Computed values

- HfZr3Sb2As2 (P3m1), Ge substituting for As (next to 6 Zr), 1 in 8: r2SCAN+SOC substitution energy 0.93 eV
- AgHfPd₆ (P4/mmm), gold replacing silver, 1 in 4: vdW-DF2 (remark: doubtful: it includes the strain energy of another functional's geometry) substitution energy -0.12 eV
- AuPd₃Zn₄ (P4/mmm), copper replacing gold, 1 in 4: PBEsol substitution energy 0.31 eV
- BaLaNiBiO6 (Cm), Mo substituting for Bi, 1 in 4: r2SCAN (remark: doubtful: the cells may be in different spin or electronic states, so their differences needn't come from the stated change) substitution energy -6.45 eV
- Rb3KAg2Sb2 (Pm), Sr substituting for K, 1 in 4: PBEsol (remark: doubtful) substitution energy 0.07 eV
- filled skutterudite Ge₁₂Pt₄Th, gold replacing platinum, 1 in 8: HSE06 substitution energy 1.34 eV
- AgSn2As3 (Cc), In substituting for Sn (site 2 of 2), 1 in 12: LDA (remark: doubtful: it includes the strain energy of another functional's geometry) substitution energy -0.15 eV
- Pb₄S₂Se₃Sn (R3m), phosphorus replacing selenium (site 3 of 3), 1 in 12: r2SCAN (remark: doubtful) substitution energy 1.53 eV